Computed values

unsupported 6-cation-layer ZrO2 (100) slab cleaved from the monoclinic P21/c phase, 2 O replaced by NH on each surface per 28 Å² cell by one-shot HSE06 on r²SCAN+rVV10 orbitals and geometries (remark: not checked against measurements; sensitive to the arrangement of H) → ionization potential change ΔI compared with the bare slab (bulk valence band top to vacuum level, both faces averaged) -1.62 eV
unsupported 6-cation-layer HfO2 (010) slab cleaved from the monoclinic P21/c phase, 1 HCl adsorbed on each surface per 26 Å² cell by one-shot HSE06 on r²SCAN+rVV10 orbitals and geometries (remark: not checked against measurements; sensitive to the arrangement of H) → ionization potential change ΔI compared with the bare slab (bulk valence band top to vacuum level, both faces averaged) 0.09 eV
freestanding (100)-oriented Hf0.5Zr0.5O2 thin film 6 cation layers thick, cut from the ferroelectric orthorhombic Pca2_1 phase, Ps along c, interleaved Hf and Zr atomic layers, double-sided HF adsorption, 2 per side per 26 Å² cell by one-shot HSE06 on r²SCAN+rVV10 orbitals and geometries (remark: not checked against measurements; sensitive to the arrangement of H) → ionization potential change ΔI compared with the bare slab (bulk valence band top to vacuum level, both faces averaged) -0.30 eV